Simulation summary

Crystal  Symmetry  Case  Theory  Result
Co₃Ni₅Si₄  P3m1, #156  keeping the Co₃Ni₅Ge₄ lattice  BEEF-vdW  near-Fermi-level density of states (DOS, window half-width ≈ 0.4 eV) 0.742 states/eV per atom; degree of spin polarisation around E_F -10.49 %; highest spin magnetic moment among all atomic sites 0.479 Bohr magnetons
Pd₂Au₈InSn  P1̄, #2  (001) plane strained biaxially by -2.25%  r²SCAN  unit cell dimension a 5.131 Å; b lattice parameter 6.170 Å; lattice parameter c 7.259 Å; density ρ 15.89 g/cm³; average nearest-neighbour interatomic distance 2.796 Å; shortest Sn–neighbor distance in the first coordination shell 2.779 Å